* cobalt dioxide in Pbcn, orthorhombic: DFT-r2SCAN mass density 6.01 g/cm3, formation energy with respect to competing phases 15 meV atom⁻¹, cohesive energy 4.57 eV per atom, DOS at E_F 0.18 per eV per atom
* silver iron sulfide in P-4m2, tetragonal: r2SCAN+rVV10 mass density 4.62 g/cm3, cohesive energy 3.96 eV per atom; vs lab value: AgFeS2 (chalcopyrite, I-42d): density 4.53 g/cm³
* TiCrO3 in Cmmm, orthorhombic: r2SCAN+U mass density 4.49 g/cm3, formation energy with respect to competing phases 98 meV atom⁻¹
* Mg2TaN3 in Imm2: DFT-PBE mass density 7.06 g/cm3, formation energy with respect to competing phases 25 meV atom⁻¹, cohesive energy 5.56 eV per atom
* ZrSiSe in P4/nmm: DFT-r2SCAN mass density 5.84 g/cm3, formation energy with respect to competing phases -87 meV atom⁻¹, cohesive energy 5.50 eV per atom, DOS at E_F 0.08 per eV per atom; vs lab value: density 5.98 g/cm³ (tetragonal, X-ray density)
* MgAgAs-type SnAuLu: DFT-r2SCAN mass density 11.32 g/cm3, formation energy with respect to competing phases -163 meV atom⁻¹, cohesive energy 4.55 eV per atom
* AsTeCl in Amm2, orthorhombic: r2SCAN+D4 mass density 4.00 g/cm3, formation energy with respect to competing phases 134 meV atom⁻¹
* strontium ferrate(IV) in R-3m, rhombohedral: r2SCAN+U mass density 5.29 g/cm3; vs lab value: SrFeO3 (perovskite, Pm-3m): density 5.488 g/cm³ (from unit-cell volume)